First-principles data

We ran r2SCAN+rVV10 on an O atom (in C2HCoO2; bonded to C; one of 2 alike) of the adsorbed product of the step Si-H* + CoCp(CO)2 → Si-Co(CO)2* + CpH on Si(100)-(2×1):H with H–Si–Si–H dimers (areal coverage of 0.85 per square nanometer) (remark: the product may have lower forms) and found that its O-C bond distance is 1.15 Å and its height along the surface normal, measured from the adsorbate-free slab's topmost heavy atom is 3.1 Å.
We ran r2SCAN+rVV10 on an O atom (bonded to C, and to Ti of the surface) of intact adsorbed Mo(CO)6 on clean C54-TiSi2(001) slab (areal coverage of 0.64 per square nanometer) (remark: the thin slab distorts; the surface is metastable, as it has a lower form; at best metastable, as a reacted form is lower) and found that its O-C bond distance is 1.20 Å, its r(O_ads–Ti_surf) is 2.18 Å and its height along the surface normal, measured from the adsorbate-free slab's topmost heavy atom is 2.2 Å.
We ran r2SCAN+rVV10 on an O atom (bonded to C; one of 3 alike) of intact adsorbed dicobalt hexacarbonyl tert-butylacetylene on clean (0001)-oriented α-Al2O3 surface (areal coverage of 0.73 per square nanometer) (remark: a bond of the surface opens) and found that its O-C bond distance is 1.14 Å and its height along the surface normal, measured from the adsorbate-free slab's topmost heavy atom is 5.3 Å.
When an O atom (in C2H6AlO; bonded to C and Al; accepting an H bond from O) of the adsorbed product of the step O-AlMe2* + N2O → O-AlMe(OMe)* + N2 (earlier: AlMe3 monomer binds at O-H and loses Me as CH4) on α-cristobalite SiO2(101) surface with 4.9 single silanol groups per nm² (areal coverage of 0.61 per square nanometer) is calculated with r2SCAN+rVV10 (remark: the product may have lower forms), the O-C bond distance is 1.42 Å, the O-Al bond distance is 1.74 Å, the acceptor···H separation in the H bond accepted from O–H is 1.57 Å and the height along the surface normal, measured from the adsorbate-free slab's topmost heavy atom is 1.2 Å.
When an O atom (in CHO; bonded to C, and to Zn of the surface) of reacted HCOOH (split into OH (on Zn) and CHO (on O and Zn)) on hydroxylated (0001) surface of wurtzite ZnO with 5.6 bridging OH groups per nm² (areal coverage of 0.92 per square nanometer) is calculated with r2SCAN+rVV10 (remark: the slab has an unscreened polarization field; other products may be lower), the O-C bond distance is 1.24 Å, the r(O_ads–Zn_surf) is 2.14 Å and the height along the surface normal, measured from the adsorbate-free slab's topmost heavy atom is 0.8 Å.
When an O atom (bonded to C and Si, and to Hf of the surface; one of 3 alike) of intact adsorbed Si(OEt)4 on bare m-HfO2(-111) surface (areal coverage of 0.76 per square nanometer) is calculated with r2SCAN+rVV10, the O-C bond distance is 1.45 Å, the O-Si bond distance is 1.75 Å, the r(O_ads–Hf_surf) is 2.27 Å and the height along the surface normal, measured from the adsorbate-free slab's topmost heavy atom is 1.1 Å.